Calculated properties

La6GeTe3S2 (C2/m), +1.2% uniaxial strain along [010]; HSE; calculated band gap 0.00 eV
Y₃ScO₆ (R3̄), under biaxial strain of +1.5% in the (101̄0) plane; GGA-PBEsol; energy relative to the unstrained cell 4.843 meV/atom; mean in-plane stress, positive in tension 3.851 GPa
Nd₂Co₂Al (Immm); GGA-PBEsol (remark: doubtful); volume 18.0 Å³ per atom
Au₇Zn₂ (P3̄1m), lattice fixed to that of Au₇Ni₂; LDA; density of states within about 0.2 eV of the Fermi level 0.293 states/eV per atom
KCl₂ (C2/m); r²SCAN+D3(BJ); lattice constant a 19.72 Å; lattice constant b 4.310 Å; lattice constant c 4.404 Å; density 1.961 g/cm³; mean distance to the nearest neighbour 2.666 Å; β of the conventional cell 95.45 °
NaMoGa₂F₆ (Fm3̄m); HSE; magnetic moment 0.30 μB per atom
In2STe2 (Imm2); BLYP; formation energy -0.48 eV per atom
Ag₂MgS₂ (P2₁/c); GGA-PBEsol; formation energy -0.50 eV per atom
carbon ditelluride (Pbcn), under an applied pressure of 1 GPa; rVV10; calculated smallest direct gap 0.484 eV
UV2 (Fd-3m), +4.5% uniaxial strain along [001], other dimensions held; r²SCAN; lowest optical phonon at the zone centre (negative if imaginary) 78.43 cm⁻¹
Na₃VTe₄ (R3m), under an applied pressure of 4.5 GPa; sX-LDA; calculated smallest direct gap 0.551 eV
fcc Xe (Fm-3m); r²SCAN+D3(BJ); volume 61.3 Å³ per atom
Ba2ZnF6 (I4/mmm), -2% biaxial strain in the (110) plane; GGA-PBEsol; calculated smallest direct gap 5.738 eV
Mn₂Fe₃In₄ (P3̄m1), under an applied pressure of 12 GPa; r²SCAN; volume 15.0 Å³ per atom
Cd₄Mg₃S₂Se₅ (R3m), under biaxial strain of +2.4% in the (112̄0) plane; HSE (remark: doubtful: two programs disagree under PBEsol); mean distance to the nearest neighbour 2.752 Å
NaAgI6 (P-1); AM05 (remark: doubtful: it relaxed to a cell whose proportions differ from the given one's by over 8%); electron effective mass 0.83 electron masses